DFT results

According to r2SCAN ΔSCF on r2SCAN+rVV10 geometries, a surface Ta atom (bonded to H and 10 Ta, and to 2 C of the adsorbate; 0.1 Å above the adsorbate-free surface's top heavy atom) beside intact adsorbed acetylacetone (enol) on clean Ta(110) (coverage 0.81 per nm²) (remark: its lab check passed, but had no case like this) has a Ta 4f7/2 core-level binding energy relative to EF (calibrated against one experimental peak) of 22.18 eV, a Ta 4f7/2 relative binding energy (substrate line set to zero) of 0.61 eV, an initial-state Ta 4f7/2 chemical shift referenced to the substrate signal of 0.65 eV and a Ta 4f7/2 core-level shift from the substrate line (final-state part only) of -0.04 eV.
According to RPBE ΔSCF on r2SCAN+rVV10 geometries, a surface Ta atom (bonded to 5 N, and to Cl of the adsorbate; 0.6 Å below the adsorbate-free surface's top heavy atom; one of 3 alike) beside intact adsorbed SiCl4 on TaN(100) (cubic, clean, distorted) (coverage 0.65 per nm²) (remark: its lab check passed, but had no case like this; the thin slab distorts; the surface is metastable, as it has a lower form; partly dissociated, with a bond stretched by over 18%; the slab is probably too thin, so it may be 0.4 eV off; its calibration, in a metal, may not carry over; at best metastable, as a reacted form is lower) has a Ta 4f7/2 core-level binding energy relative to EF (calibrated against one experimental peak) of 23.76 eV.